At the PBE level, tetragonal yttrium oxytungstate (P42/mnm) shows an E_form of -2.98 eV atom⁻¹. Measurements on Y2WO6 (P2/c) find a formation enthalpy of -2929 kJ/mol. At the r2SCAN level, trigonal FePdCu (P3m1) shows an E_form of 0.01 eV atom⁻¹. According to r²SCAN+rVV10, tetragonal sodium bismuth sulfide (I41/amd) has an E_form of -0.87 eV atom⁻¹. According to r2SCAN, tetragonal La2Co2GeSi (P4mm) has an E_form of -0.61 eV atom⁻¹. According to r2SCAN, monoclinic Ca2Zn2SiN4 (C2/m) has an E_form of -0.75 eV atom⁻¹. At the r²SCAN+rVV10 level, alpha-AuSe (C2/m) shows an E_form of -0.09 eV atom⁻¹. In experiments on AuSe (α, C2/m), the formation enthalpy is -1.9 kcal/mol (298 K). At the r²SCAN+rVV10 level, LiCuTe (P63mc) shows an E_form of -0.59 eV atom⁻¹. At the PBE level, orthorhombic GeTa2O7 (F222) shows an E_form of -2.43 eV atom⁻¹. At the PBEsol level, hexagonal NaSrP (P63/mmc) shows an E_form of -0.73 eV atom⁻¹. According to PBE, triclinic AgPbF6 (P-1) has an E_form of -1.59 eV atom⁻¹. At the r2SCAN level, monoclinic YMnCu (C2/m) shows an E_form of -0.12 eV atom⁻¹. At the r²SCAN+rVV10 level, LuWN3 (R3c) shows an E_form of -1.21 eV atom⁻¹.